First-principles data

amorphous InGaZnO4 (cooled at 270 K/ps), O atom (bonded to 2 In and 1 Zn; 3.45 Å from the defect) at an O vacancy holding one H (charge -1; as H on metal; the missing O was bonded to 1 In and 3 Zn; nearest metals In at 1.6 Å, In at 1.8 Å, Zn at 2.0 Å, Zn at 3.6 Å and In at 3.9 Å); LAK on r2SCAN geometries (remark: such values missed their lab check; a learned potential made the glass; metals trap two of the electrons, and in HSE06 such forms are almost never as stable as charge +1; includes a lasting rearrangement of the glass); C_Q (e²qQ/h) of ¹⁷O: 3.28 MHz